Formula  Case  Functional  Shortest bond from adsorbate Al to surface Co [Å]  Shortest bond from adsorbate N to surface Si [Å]  Largest change in Al-N bond length on adsorption [Å]  Largest change in C-N bond length on adsorption [Å]  Largest change in C-H bond length on adsorption [Å]
Al(NMe2)3 adsorbed on bare CoSi2(111), ending in a Si-Co-Si trilayer  molecular adsorption, coverage 0.91 nm⁻²  r2SCAN+rVV10  2.42  1.91  0.237  0.042  -0.013